Simulation summary

We ran r²SCAN on Ti2BiO (Cmmm) and found that its bulk modulus is 72 GPa.

When NiCoSiO4 (Imma) is calculated with r²SCAN+U, the bulk modulus is 218 GPa.

When Cs3Al11O18 (P21/m) is calculated with r²SCAN+rVV10, the bulk modulus is 92 GPa.

We ran r²SCAN+U+rVV10 on Cu2Si5O11 (P222_1, #17) and found that its bulk modulus is 29 GPa.

When Bi2Te (P-3m1, #164) is calculated with r²SCAN+rVV10, the bulk modulus is 35 GPa.

We ran r²SCAN on Pb4ZnBeSi4O14 (P-4) and found that its bulk modulus is 93 GPa.

When AcOF (actinium oxyfluoride) (R-3m, #166) is calculated with r²SCAN, the bulk modulus is 107 GPa.

When Heusler SnCo2Lu is calculated with r²SCAN, the bulk modulus is 117 GPa.

We ran r²SCAN+U on Ti3NiMgO8 (R-3m, #166) and found that its bulk modulus is 113 GPa.

We ran r²SCAN on Ba5O13P3 (P6_3/m, #176) and found that its bulk modulus is 69 GPa.

When W3PbLi2O12 (P2/c, #13) is calculated with r²SCAN+U, the bulk modulus is 103 GPa.

We ran PBEsol on Hf2YN3 (P6_3mc, #186) and found that its bulk modulus is 241 GPa.

When Cr3Sb5O16 (C2/c, #15) is calculated with r²SCAN+U, the bulk modulus is 189 GPa.

We ran r²SCAN on CuNa15Si16O16N16 (P1, #1) and found that its bulk modulus is 108 GPa.

We ran r²SCAN on Al2Ni3Li2 (I4/mmm, #139) and found that its bulk modulus is 47 GPa.

When Sc2Mg2SbN5 (P-1, #2) is calculated with r²SCAN+rVV10, the bulk modulus is 189 GPa.

When Sc8ThGe2S8 (P2/m) is calculated with r²SCAN, the bulk modulus is 85 GPa.

When Hf2Ge2PS (P4/nmm, #129) is calculated with r²SCAN, the bulk modulus is 132 GPa.

We ran r²SCAN on Mn7Fe5Ge6 (Amm2) and found that its bulk modulus is 140 GPa.

When monoclinic barium orthotitanate is calculated with r²SCAN+rVV10, the bulk modulus is 72 GPa.

When Li2ZrN2 (lithium zirconium nitride) (P-3m1, #164) is calculated with r²SCAN, the bulk modulus is 143 GPa.

We ran r²SCAN+rVV10 on HgTe (Pnnm) and found that its bulk modulus is 31 GPa. As measured, HgTe (zincblende, F-43m) has a bulk modulus of 47.5 GPa (low-temperature limit).

We ran LDA on Mg24Sr5Ge18 (Cmmm, #65) and found that its bulk modulus is 54 GPa.

We ran r²SCAN+rVV10 on Hg2AgCsSi2Te6 (P-1, #2) and found that its bulk modulus is 20 GPa.

When KOsF6 (R-3) is calculated with r²SCAN+rVV10, the bulk modulus is 26 GPa.

We ran r²SCAN on Ni9Al8Si8 (F-43m) and found that its bulk modulus is 160 GPa.

We ran r²SCAN on V3Ni13Cu2 (Cmmm) and found that its bulk modulus is 225 GPa.

We ran r²SCAN+rVV10 on SnCdCu2Te2Se2 (Fmm2, #42) and found that its bulk modulus is 57 GPa.

When orthorhombic InSmO3 is calculated with r²SCAN, the bulk modulus is 166 GPa.

We ran r²SCAN on WZnN2 (P6_3/mmc, #194) and found that its bulk modulus is 289 GPa.

When InCd2MgLiS5 (Pm, #6) is calculated with r²SCAN+rVV10, the bulk modulus is 38 GPa.

When Bi10Ge4O23 (P1) is calculated with r²SCAN, the bulk modulus is 59 GPa.